solid La(C9H15O2)3(phen) (C9H15O2 has SMILES CC(C)C(=O)C=C([O-])C(C)C), molecular crystal, space group P21/c, 4 formula units per primitive cell, hypothetical packing copied from the Dy analogue by rev-vdW-DF2 (remark: this method missed its lab check on differences between like compounds; this functional's sublimation energies depend on the pseudopotentials) → sublimation energy excluding zero-point and thermal contributions 199.2 kJ mol⁻¹, heat of sublimation at 298 K (approximated as static energy − 2RT) 194.3 kJ mol⁻¹, cohesive energy of the crystal relative to unrelaxed molecules 223.0 kJ mol⁻¹, energy change upon gas-phase geometry optimization of a molecule extracted from the crystal -23.8 kJ mol⁻¹
alpha-quartz SiO2 in P3221, P on Si's site next to interstitial H, net spin 1 μB at charge +1 and 0 μB at charge 0, in a metastable form at charge +1 by HISS (remark: one charge is never the lowest (negative U); such values missed their lab check) → vertical emission energy for radiative capture of an electron by the defect in charge state +1 1.68 eV, Franck-Condon photoionization energy for electron release from charge 0 8.76 eV, classical (Franck-Condon) emission energy for radiative hole capture at charge 0 0.21 eV, optical ionization energy (vertical) for hole detrapping from charge +1 7.29 eV
P42/nmc tetragonal ZrO2 containing 3.12% aluminum and 3.12% vanadium on the metal sites, fully relaxed, single Zr30AlVO64 SQS by DFT-LDA (remark: not checked against measurements) → tr(ε∞)/3 5.60
HCOOH* → CHOH* + O*, Ru(0001), 1.3 chd nm⁻² precoverage, 1.59 nm² cell, chd: 1,3-cyclohexadiene by r2SCAN+rVV10//rev-vdW-DF2 (remark: the same calculation in rev-vdW-DF2 missed its lab check on clean surfaces' barriers; the search may have missed a lower arrangement of the layer) → activation energy from the adsorbed reactant 0.68 eV